DFT results

r2SCAN with HSE06 band edges gives Pt$_\text{Ta}$ in LiNbO3-type LiTaO$_{3}$ (growth conditions chosen to minimise the dopant's formation energy, chemical potentials of -0.04 eV (Pt) and -8.51 eV (Ta) referenced to the elements) (remark: not checked against measurements) a ΔE$_{f}$(q = +3) with the Fermi energy at the VBM of -1.50 eV, a ΔE$_{f}$(q = +2) with the Fermi energy at the VBM of -0.85 eV, a ΔE$_{f}$(q = +1) with the Fermi energy at the VBM of 0.43 eV, a ΔE$_{f}$(q = 0) with the Fermi energy at the VBM of 1.95 eV, a ΔE$_{f}$(q = -1) with the Fermi energy at the VBM of 3.76 eV and a ΔE$_{f}$(q = -2) with the Fermi energy at the VBM of 7.96 eV. r2SCAN+rVV10 with HSE06 band edges predicts that Al on the Bi site in monoclinic BiSbTe₃ (space group #10) (atomically ordered alloy, growth limit most favourable to defect formation, aluminum and bismuth chemical potentials of -1.28 and -0.63 eV, respectively, measured from the elements) (remark: an unsure finite-size correction; not checked against measurements) has a ΔE$_{f}$(q = 0) with the Fermi energy at the VBM of 0.39 eV and a midgap formation energy of 0.39 eV. r2SCAN with HSE06 band edges gives Mo$_\text{i}$ in rhombohedral perovskite LaAlO$_{3}$ (best-case growth conditions for incorporation, μ_Mo = 0 eV with the elemental standard state as zero) (remark: a lower state may be missing; the guest may have taken a host atom's site; an unsure finite-size correction; not checked against measurements) a ΔE$_{f}$(q = +6) with the Fermi energy at the VBM of -5.77 eV, a ΔE$_{f}$(q = +5) with the Fermi energy at the VBM of -4.15 eV and a ΔE$_{f}$(q = +4) with the Fermi energy at the VBM of -1.94 eV. r2SCAN+rVV10 with HSE06 band edges gives F$_\text{Se}$ in ordered GeSe$_{0.25}$S$_{0.75}$ (space group P$\bar{1}$) (chemically ordered alloy, growth conditions giving the lowest formation energy, Δμ(F) = -3.34 eV, Δμ(Se) = -0.48 eV with respect to elemental F and Se) (remark: not checked against measurements) a ΔE$_{f}$(q = +1) with the Fermi energy at the VBM of 0.49 eV, a ΔE$_{f}$(q = 0) with the Fermi energy at the VBM of 1.75 eV, a ΔE$_{f}$(q = -1) with the Fermi energy at the VBM of 2.39 eV and a midgap formation energy of 1.29 eV. r2SCAN+rVV10 with HSE06 band edges predicts that Ag$_\text{Bi}$ in paraguanajuatite (Bi$_{2}$Se$_{3}$) (growth conditions chosen to minimise the dopant's formation energy, chemical potentials of -0.21 eV (Ag) and -1.06 eV (Bi) referenced to the elements) (remark: not checked against measurements) has a ΔE$_{f}$(q = -1) with the Fermi energy at the VBM of 1.25 eV, a ΔE$_{f}$(q = -2) with the Fermi energy at the VBM of 1.31 eV and a midgap formation energy of 0.50 eV. r2SCAN+rVV10 with HSE06 band edges + a hydrogenic model with r2SCAN's band mass gives Te$_\text{Sb}$ in ordered Ga$_{0.5}$Al$_{0.5}$Sb (space group P$\bar{4}$m2) (chemically ordered alloy, growth conditions giving the lowest formation energy, Δμ(Te) = -0.84 eV, Δμ(Sb) = -0.41 eV with respect to elemental Te and Sb) (remark: not checked against measurements) a ΔE$_{f}$(q = 0) with the Fermi energy at the VBM of 0.86 eV. HSE06 hybrid DFT gives P$_\text{i}$ in AlAs (using elemental reference phases for the atomic chemical potentials) (remark: a lower state may be missing; the guest may have taken a host atom's site; not checked against measurements) a ΔE$_{f}$(q = +3) with the Fermi energy at the VBM of 2.18 eV. r2SCAN with HSE06 band edges gives Rh on Hf's site in HfO2 (space group P42/nmc) (in the growth that favours it most, with chemical potentials relative to the elements of -0.32 eV for Rh and -8.7 eV for Hf) (remark: not checked against measurements) a ΔE$_{f}$(q = -2) with the Fermi energy at the VBM of 7.95 eV, a ΔE$_{f}$(q = -3) with the Fermi energy at the VBM of 11.52 eV and a midgap formation energy of 1.41 eV. r2SCAN+rVV10 with HSE06 band edges predicts that B$_\text{S}$ in 1T-HfS$_{2}$ (space group P$\bar{3}$m1) (growth conditions chosen to minimise the dopant's formation energy, chemical potentials of -0.16 eV (B) and -1.23 eV (S) referenced to the elements) (remark: not converged with the cell's size; an unsure finite-size correction; not checked against measurements) has a ΔE$_{f}$(q = +5) with the Fermi energy at the VBM of -0.49 eV. r2SCAN with HSE06 band edges gives Mn$_\text{i}$ in ordered Hf$_{0.5}$Zr$_{0.5}$O$_{2}$ (space group Cmmm) (best-case growth conditions for incorporation, μ_Mn = 0 eV with the elemental standard state as zero) (remark: a lower state may be missing; not checked against measurements) a ΔE$_{f}$(q = -3) with the Fermi energy at the VBM of 17.41 eV and a midgap formation energy of 0.02 eV. HSE06 hybrid DFT gives Co on Sc's site in cubic Sc2O3 (space group Ia-3) (on the 8a site with 6 O neighbours at a mean 2.12 Å, with the pure elements as reservoirs) (remark: a hybrid suits this metal reservoir poorly; not checked against measurements) a ΔE$_{f}$(q = -1) with the Fermi energy at the VBM of 8.77 eV and a ΔE$_{f}$(q = -2) with the Fermi energy at the VBM of 14.28 eV. r2SCAN with HSE06 band edges predicts that Ga$_\text{Ti}$ in cubic perovskite SrTiO$_{3}$ (growth conditions chosen to minimise the dopant's formation energy, chemical potentials of -3.88 eV (Ga) and -8.87 eV (Ti) referenced to the elements) (remark: not checked against measurements) has a ΔE$_{f}$(q = +1) with the Fermi energy at the VBM of 0.83 eV. r2SCAN with HSE06 band edges gives B$_\text{i}$ in ordered Ga$_{0.75}$Al$_{0.25}$P (space group P$\bar{4}$3m) (ordered alloy, at the chemical-potential limit that minimizes the defect formation energy, μ_B = -0.2 eV referenced to the element) (remark: a lower state may be missing; not checked against measurements) a ΔE$_{f}$(q = +3) with the Fermi energy at the VBM of 2.75 eV, a ΔE$_{f}$(q = +2) with the Fermi energy at the VBM of 2.94 eV, a ΔE$_{f}$(q = +1) with the Fermi energy at the VBM of 3.05 eV, a ΔE$_{f}$(q = 0) with the Fermi energy at the VBM of 4.56 eV, a ΔE$_{f}$(q = -1) with the Fermi energy at the VBM of 6.14 eV and a ΔE$_{f}$(q = -2) with the Fermi energy at the VBM of 8.57 eV. r2SCAN+rVV10 with HSE06 band edges gives Li on Sb's site in stibnite Sb2S3 (space group Pnma) (on the 4c site with 6 S neighbours at a mean 2.84 Å, in the growth that favours it most, with chemical potentials relative to the elements of -2.38 eV for Li and -0.8 eV for Sb) (remark: a lower state may be missing; not checked against measurements) a ΔE$_{f}$(q = 0) with the Fermi energy at the VBM of 0.86 eV, a ΔE$_{f}$(q = -2) with the Fermi energy at the VBM of 1.89 eV and a midgap formation energy of 0.07 eV. r2SCAN+rVV10 with HSE06 band edges gives I on Te's site in 2H-MoTe2 (space group P63/mmc) (in the growth that favours it most, with chemical potentials relative to the elements of -1.06 eV for I and -0.35 eV for Te) (remark: the defect may not keep this charge in a larger cell; not checked against measurements) a ΔE$_{f}$(q = -3) with the Fermi energy at the VBM of 6.35 eV. r2SCAN+rVV10 with HSE06 band edges gives Pd$_\text{Al}$ in AlSb (growth conditions chosen to minimise the dopant's formation energy, chemical potentials of -1.36 eV (Pd) and -0.48 eV (Al) referenced to the elements) (remark: not checked against measurements) a ΔE$_{f}$(q = 0) with the Fermi energy at the VBM of 2.65 eV, a ΔE$_{f}$(q = -1) with the Fermi energy at the VBM of 3.44 eV, a ΔE$_{f}$(q = -2) with the Fermi energy at the VBM of 4.68 eV, a ΔE$_{f}$(q = -3) with the Fermi energy at the VBM of 6.41 eV and a midgap formation energy of 2.56 eV. r2SCAN with HSE06 band edges + a hydrogenic model with r2SCAN's band mass gives C$_\text{As}$ in ordered In$_{0.25}$Al$_{0.75}$As (space group P$\bar{4}$3m) (chemically ordered alloy, growth conditions giving the lowest formation energy, Δμ(C) = 0 eV, Δμ(As) = -0.78 eV with respect to elemental C and As) (remark: not checked against measurements) a ΔE$_{f}$(q = 0) with the Fermi energy at the VBM of 2.34 eV. HSE06 hybrid DFT gives Sr$_\text{Al}$ in luzonite Ga$_{0.75}$Al$_{0.25}$As (chemically ordered alloy, elemental reservoirs (Δμ$_{i}$ = 0 for all species)) (remark: not converged with the cell's size; not checked against measurements) a ΔE$_{f}$(q = +1) with the Fermi energy at the VBM of 1.94 eV. r2SCAN with HSE06 band edges gives interstitial Mn in cubic Y2O3 (space group Ia-3) (in the growth that favours it most, with chemical potentials relative to the elements of 0 eV for Mn) (remark: a lower state may be missing; not checked against measurements) a ΔE$_{f}$(q = +2) with the Fermi energy at the VBM of -4.06 eV, a ΔE$_{f}$(q = +1) with the Fermi energy at the VBM of -0.12 eV, a ΔE$_{f}$(q = 0) with the Fermi energy at the VBM of 4.55 eV, a ΔE$_{f}$(q = -1) with the Fermi energy at the VBM of 9.47 eV, a ΔE$_{f}$(q = -2) with the Fermi energy at the VBM of 15.12 eV and a midgap formation energy of 1.59 eV. r2SCAN+rVV10 with HSE06 band edges gives Ni on As's site in alpha-As2Te3 (space group C2/m) (on the 4i site with 6 Te neighbours at a mean 2.88 Å, in the growth that favours it most, with chemical potentials relative to the elements of -0.86 eV for Ni and -0.02 eV for As) (remark: not checked against measurements) a ΔE$_{f}$(q = +1) with the Fermi energy at the VBM of 0.49 eV, a ΔE$_{f}$(q = 0) with the Fermi energy at the VBM of 0.80 eV, a ΔE$_{f}$(q = -1) with the Fermi energy at the VBM of 1.23 eV, a ΔE$_{f}$(q = -2) with the Fermi energy at the VBM of 2.29 eV and a midgap formation energy of 0.80 eV. r2SCAN+rVV10 with HSE06 band edges predicts that In$_\text{Cd}$ in ordered Mg$_{0.75}$Cd$_{0.25}$Te (space group P$\bar{4}$3m) (chemically ordered alloy, growth conditions giving the lowest formation energy, Δμ(In) = 0 eV, Δμ(Cd) = -0.16 eV with respect to elemental In and Cd) (remark: not checked against measurements) has a ΔE$_{f}$(q = +1) with the Fermi energy at the VBM of -1.21 eV and a ΔE$_{f}$(q = -1) with the Fermi energy at the VBM of 3.25 eV. r2SCAN with HSE06 band edges gives Ag$_\text{Ta}$ in Ta$_{3}$N$_{5}$ (space group Cmcm) (8f Wyckoff site, 6 N neighbours at a mean 2.09 Å, Δμ_Ag = 0 eV, Δμ_Ta = -1.68 eV) (remark: not checked against measurements) a ΔE$_{f}$(q = +4) with the Fermi energy at the VBM of 4.08 eV, a ΔE$_{f}$(q = +3) with the Fermi energy at the VBM of 4.52 eV, a ΔE$_{f}$(q = +2) with the Fermi energy at the VBM of 4.70 eV, a ΔE$_{f}$(q = 0) with the Fermi energy at the VBM of 7.91 eV, a ΔE$_{f}$(q = -1) with the Fermi energy at the VBM of 9.15 eV and a ΔE$_{f}$(q = -2) with the Fermi energy at the VBM of 10.07 eV. r2SCAN with HSE06 band edges predicts that Ge-site vanadium in tetragonal GeO$_{2}$ (growth conditions chosen to minimise the dopant's formation energy, chemical potentials of -3.96 eV (V) and -1.5 eV (Ge) referenced to the elements) (remark: not checked against measurements) has a ΔE$_{f}$(q = +1) with the Fermi energy at the VBM of -1.31 eV, a ΔE$_{f}$(q = 0) with the Fermi energy at the VBM of 0.03 eV, a ΔE$_{f}$(q = -1) with the Fermi energy at the VBM of 3.20 eV and a midgap formation energy of 0.03 eV. HSE06 hybrid DFT predicts that Si$_\text{O}$ in rhombohedral BaTiO$_{3}$ (using elemental reference phases for the atomic chemical potentials) (remark: not checked against measurements) has a ΔE$_{f}$(q = +4) with the Fermi energy at the VBM of -4.34 eV, a ΔE$_{f}$(q = +2) with the Fermi energy at the VBM of 2.36 eV and a ΔE$_{f}$(q = 0) with the Fermi energy at the VBM of 9.96 eV. r2SCAN with HSE06 band edges predicts that Re on Ga's site in zinc-blende GaP (space group F-43m) (in the growth that favours it most, with chemical potentials relative to the elements of -0.13 eV for Re and -0.39 eV for Ga) (remark: not checked against measurements) has a ΔE$_{f}$(q = +2) with the Fermi energy at the VBM of 1.72 eV, a ΔE$_{f}$(q = +1) with the Fermi energy at the VBM of 1.71 eV, a ΔE$_{f}$(q = 0) with the Fermi energy at the VBM of 2.10 eV, a ΔE$_{f}$(q = -1) with the Fermi energy at the VBM of 3.83 eV, a ΔE$_{f}$(q = -2) with the Fermi energy at the VBM of 6.08 eV and a midgap formation energy of 2.10 eV. r2SCAN with HSE06 band edges + a polaron self-interaction correction predicts that Na$_\text{Zr}$ in ZrSiO$_{4}$ (space group I4$_{1}$/amd) (growth conditions chosen to minimise the dopant's formation energy, chemical potentials of -2.66 eV (Na) and -9.25 eV (Zr) referenced to the elements) (remark: not checked against measurements) has a ΔE$_{f}$(q = -2) with the Fermi energy at the VBM of 9.59 eV. r2SCAN+rVV10 with HSE06 band edges gives Pt$_\text{i}$ in ordered Mg$_{0.5}$Zn$_{0.5}$Se (space group P$\bar{4}$m2) (ordered alloy, at the chemical-potential limit that minimizes the defect formation energy, μ_Pt = -0.18 eV referenced to the element) (remark: a lower state may be missing; an unsure finite-size correction; not checked against measurements) a ΔE$_{f}$(q = +3) with the Fermi energy at the VBM of 1.18 eV. r2SCAN with HSE06 band edges predicts that Na on Dy's site in Dy2O3 (space group Ia-3) (on the 8a site with 6 O neighbours at a mean 2.28 Å, in the growth that favours it most, with chemical potentials relative to the elements of -1.98 eV for Na and -7.83 eV for Dy) (remark: the guest's 4f shell is frozen; not checked against measurements) has a ΔE$_{f}$(q = 0) with the Fermi energy at the VBM of 4.11 eV, a ΔE$_{f}$(q = -2) with the Fermi energy at the VBM of 6.00 eV and a midgap formation energy of 0.55 eV. HSE06 hybrid DFT predicts that As$_\text{i}$ in rock-salt PbS (using elemental reference phases for the atomic chemical potentials) (remark: a lower state may be missing; the guest may have taken a host atom's site; not checked against measurements) has a ΔE$_{f}$(q = +3) with the Fermi energy at the VBM of 1.69 eV. r2SCAN with HSE06 band edges predicts that Rh$_\text{Zn}$ in ordered ZnSe$_{0.25}$S$_{0.75}$ (space group P$\bar{4}$3m) (chemically ordered alloy, growth conditions giving the lowest formation energy, Δμ(Rh) = -0.14 eV, Δμ(Zn) = -0.94 eV with respect to elemental Rh and Zn) (remark: not checked against measurements) has a ΔE$_{f}$(q = +2) with the Fermi energy at the VBM of 0.82 eV, a ΔE$_{f}$(q = +1) with the Fermi energy at the VBM of 1.03 eV, a ΔE$_{f}$(q = 0) with the Fermi energy at the VBM of 1.72 eV, a ΔE$_{f}$(q = -1) with the Fermi energy at the VBM of 3.90 eV, a ΔE$_{f}$(q = -2) with the Fermi energy at the VBM of 7.01 eV and a ΔE$_{f}$(q = -3) with the Fermi energy at the VBM of 10.49 eV. HSE06 hybrid DFT predicts that interstitial Ag in ScAl7N8 (space group Cm) (an ordered alloy, with the pure elements as reservoirs) (remark: a lower state may be missing; not converged with the cell's size; not checked against measurements) has a ΔE$_{f}$(q = -1) with the Fermi energy at the VBM of 12.17 eV. r2SCAN+rVV10 with HSE06 band edges gives interstitial K in ZnTe (space group F-43m) (in the growth that favours it most, with chemical potentials relative to the elements of -1.5 eV for K) (remark: a lower state may be missing; not checked against measurements) a ΔE$_{f}$(q = +1) with the Fermi energy at the VBM of 1.12 eV and a midgap formation energy of 2.29 eV.